Simulation summary

According to r²SCAN+SOC, rhombohedral Al<sub>3</sub>La<sub>4</sub> (No. 148) has a V/N of 28.6 Å³/atom.
At the r²SCAN+D3(BJ) level, rhombohedral C<sub>2</sub>F<sub>6</sub>S<sub>2</sub>Se<sub>6</sub>Zn (No. 148) (at 4 GPa) shows a calculated bandgap energy of 0.00 eV.